Computed values

At the r2SCAN+D3(BJ) level, triclinic C16H4Cl4Bi4 [P-1, #2] shows a volume per atom of 17 Å3/atom.

According to PBEsol, tetragonal Tl2NbSCl5 [I4mm, #107] has a formation energy of -1.1 eV per atom.

According to HSE06, tetragonal ordered Ga0.2Al0.8N [I-4, #82] (uniaxial strain ∥ [110]: +3%, transverse dimensions constant) has a calculated band gap of 4.4 eV.

According to MVS, rhombohedral KBiTi2O6 (potassium bismuth titanium oxide) [R3, #146] has a median photon energy hν for optical transitions of 6.523 eV.